Simulation summary

r2SCAN+rVV10 run on C14H16N2O (space group P-1) finished: nearest-neighbour H–N distance = 1.03 Å, nearest-neighbour C–H distance = 1.08 Å, nearest-neighbour C–O distance = 1.24 Å, nearest-neighbour C–N distance = 1.34 Å, minimum C–C interatomic distance = 1.36 Å
DFT-r2SCAN run on Pd2Pt2Cu (space group R-3m) finished: ⟨V_Bader⟩(Pd) = 14.8 Å^3, ⟨V_Bader⟩(Pt) = 16.4 Å^3, ⟨V_Bader⟩(Cu) = 10.8 Å^3
DFT-HSE06 run on BeInF3 (space group Pnma) finished: calculated band gap E_g = 3.05 eV
DFT-r2SCAN run on MnRhCu2 (space group P4/mmm) finished: atomic volume = 12.8 Å³ per atom
DFT-r2SCAN run on Hf3Rh4Ag (space group R-3m) finished: nearest-neighbour Hf–Rh distance = 2.63 Å, nearest-neighbour Rh–Ag distance = 2.84 Å
DFT-r2SCAN run on RaGe6N8 (space group Imm2) finished: m*_h,a = 0.78 m0, hole effective mass along the b axis = 4.6 m0, m_h* along c = 6.1 m0
DFT-r2SCAN run on Fe5Pt6Ga (space group Immm) finished: worst-axis resistivity scaling figure of merit ρ_0 × λ = 18.3 ×10⁻¹⁶ Ω m², spin polarization P of the electric current = 75 %
DFT-r2SCAN run on Ta2FeB2 (space group P4/mbm) finished: bulk modulus B = 273 GPa
r2SCAN+U+rVV10 run on Ni(BF4)2 (space group C2/c) finished: nickel electric field gradient (V_zz) = 1.20 ×10²¹ V/m², EFG asymmetry parameter η at the Ni site = 0.43, abs(C_Q) for Ni = 4.69 MHz, highest nuclear quadrupole resonance frequency of nickel = 2.42 MHz, boron electric field gradient (V_zz) = -0.84 ×10²¹ V/m², EFG asymmetry parameter η at the B site = 0.11
DFT-r2SCAN run on LaCu2GaP (space group I4mm) finished: ε″ (interband, 3 eV) = 13, ε″ (interband, 5 eV) = 8.9
r2SCAN shifted to the HSE06 gap + spin-orbit coupling run on Li5PaO5 (space group C2/m) finished: long-wavelength limit of the optical refractive index n_∞ = 1.78, electronic part of the relative permittivity (ε_el) = 3.16, index of refraction n for 589 nm light = 1.81, birefringence in the long-wavelength limit = 0.035, birefringence Δn at 589 nm = 0.038, V_d = 40
r2SCAN+rVV10 run on HfMo2O8 (space group P-3m1) finished: hydrostatic pressure coefficient of the energy gap = -3.9 meV/GPa, calculated volume deformation potential of the band gap a_V = 0.03 eV, calculated hydrostatic deformation potential of the lowest direct gap (dE/d ln V) = 0.25 eV, inverse volume compressibility = 8.6 GPa
r2SCAN+rVV10 run on C17H14O6S (space group P-1) finished: ⟨V_Bader⟩(C) = 10.0 Å^3, ⟨V_Bader⟩(H) = 6.2 Å^3, ⟨V_Bader⟩(O) = 16.3 Å^3, ⟨V_Bader⟩(S) = 5.7 Å^3
DFT-r2SCAN run on Sr6MgAg (space group I4/mmm) finished: C11 = 24.7 GPa, C12 = 10.9 GPa, C13 = 11.2 GPa, C33 = 25.9 GPa, C44 = 11.1 GPa, C66 = 12.7 GPa
DFT-r2SCAN run on ZrPdAl2 (space group Pnma) finished: zirconium electric field gradient (V_zz) = -0.99 ×10²¹ V/m², EFG asymmetry parameter η at the Zr site = 0.14, abs(C_Q) for Zr = 4.20 MHz, highest nuclear quadrupole resonance frequency of zirconium = 1.25 MHz, palladium electric field gradient (V_zz) = 2.22 ×10²¹ V/m², EFG asymmetry parameter η at the Pd site = 0.25
r2SCAN+rVV10 run on Rb2SbBr6 (space group Fm-3m), 121Sb Mössbauer resonance finished: isomer shift at Sb nuclei (InSb standard) = -4.24 mm/s, antimony nuclear quadrupole coupling e²Qq = 0.00 mm/s